First-principles data

Task: estimate the r2SCAN+rVV10 result for the etch step SF6(g) → 2 F (each on 1 In) + SF4 (near the surface, with no covalent bond to it) (SF6 breaking its S-F bond) on adsorbate-free InP(110) (surface unit cell of 1.47 nm²).
Answer: F-S separation at the saddle point (bond broken in the reaction) 2.07 Å and lower bound on the imaginary-mode wavenumber of the transition state 271 cm-1